Simulation summary

crystal  system  theory  remark  result
(101) surface of α-cristobalite SiO2 with 4.9 Q³ silanols per nm²  reaction Y-O-H* + GaMe3 → Y-O-GaMe2* + CH4 (next cycle's ligand exchange; following O-H* + YCp3 → O-Y(C5H5)2* + CpH and then O-Y(C5H5)2* + H2O → O-Y(C5H5)(OH)* + CpH and then O-Y(C5H5)(OH)* + H2O → O-Y(OH)2* + CpH; the grafted Y is bonded to three O and one OH of the surface), 1.63 nm² cell  r2SCAN+rVV10  not checked against measurements; a surface group had already gained or lost an atom, unlike in the equation; the starting fragment isn't quite the equation's  adsorption energy before reaction (negative if bound) -1.48 eV; reaction energy (from the separated reactants to the separated products) -1.48 eV; reaction energy (from the separated reactants to the adsorbed products, before desorption) -1.58 eV; desorption energy of the gaseous product 0.09 eV
H-terminated Ge(001)-(2×1)  reaction SnCl2(g) + H* → SnHCl2* (insertion in a surface bond) at a surface Ge atom, 2.56 nm² cell  RPBE//r2SCAN+rVV10  not checked against measurements  adsorption energy before reaction (negative if bound) 0.26 eV; reaction energy (from the separated reactants to the product) 0.10 eV
Si(111), with one H on each top Si atom  etch step H2O2(g) → H2O (near the surface, with no covalent bond to it) + O (on a further Si), with the surface's Si-Si parted, and Si-H formed (the first reaction of H2O2 near the Si-Si back bond of (*Si)3Si(OH)), 1.15 nm² cell  RPBE//r2SCAN+rVV10  not checked against measurements  adsorption energy before reaction (negative if bound) -0.05 eV; reaction energy (from the separated reactants to the product) -2.66 eV